Calculated properties

Compound  Symmetry  System  Functional  Remark  (+/2+) double donor level above the valence band [eV]  (+/2+) double donor level below the conduction band [eV]
Al2SbAs  P-4m2  Br on As's site, an ordered alloy  HSE06  spin-orbit coupling matters here, and is left out; a less sure level; may be too deep  1.14  0.21